First-principles data

Compound	System	Theory	Remark	Shortest adsorbate–surface C–Hf distance [Å]	Shortest adsorbate–surface H–Hf distance [Å]	Shortest adsorbate–surface Ga–O distance [Å]	Largest change in gallium-carbon bond length on adsorption [Å]	Largest change in carbon-hydrogen bond length on adsorption [Å]
GaEt3 adsorbed on fluorinated monoclinic HfO2(001), with 7.6 bridging F per nm²	molecular adsorbate, areal density 0.95 nm⁻²	r2SCAN+rVV10	one of several forms of this termination; the surface is metastable, as it has a lower form	2.73	2.33	2.05	0.096	0.015